low-density a-InGaZnO$_4$ model with ρ = 5.53 g·cm⁻³, O atom (bonded to 2 In and 2 Zn at 1.94 to 2.32 Å), defect-free, melt-quenched sample 4; LAK on r²SCAN geometries (remark: such values missed their lab check; a learned potential made the glass; the sign means little, as η is near 1); ¹⁷O NMR quadrupolar coupling parameter C_Q 0.95 MHz